Simulation summary

RbNaS (P4/nmm, #129), S self-interstitial (Sᵢ); HSE06 hybrid DFT; trap level E_t − E_v (+2/0) 0.25 eV; trap depth E_c − E_t (+2/0) 3.22 eV; trap level E_t − E_v (0/−2) 3.39 eV; trap depth E_c − E_t (0/−2) 0.07 eV
rutile titanium(IV) oxide, Nb dopant on a Ti site adjacent to an O monovacancy (NbTi–VO); HSE06 hybrid DFT (remark: sensitive to the host's soft mode; Nb_Ti–v_O(+3) may not be converged); pair binding energy for Fermi level at the host's own trapped hole's level (positive = bound) -0.22 eV; pair binding energy for E_F = E_v + E_g/2 (positive = bound) -0.22 eV
MgP4 (P21/c), (010) surface, ending in P over P, from the bulk band edges; HSE06 hybrid DFT; electron affinity 4.26 eV
MgVF₆ (P1̄, #2), (101) surface plane, F termination above 2 F; r2SCAN+U; out-of-plane displacement of outer fluorine atoms (positive away from the slab centre) 0.03 Å